Compound & Case & Functional & Remark & Base-10 logarithm of the NiAl(110)-to-SiO$_{2}$ uptake rate ratio at 150 °C \\
\hline
clean NiAl(110) vs. a-SiO$_{2}$ with 4.1 OH/nm² & initial uptake of tricarbonyl(trimethylenemethane)ruthenium with no inhibitor, 10 Pa precursor partial pressure & transition-state theory on r2SCAN+rVV10 (no better than guessing on published processes) & this method missed its lab check on sticking probabilities; first steps on ideal surfaces, not a film's selectivity; one patch of a glass that a learned potential made; the reference surface relaxed to a lower form; the slab has a lower form; this approach missed its lab check on selectivity; uptake on NiAl(110) may be too high & 7.6 \\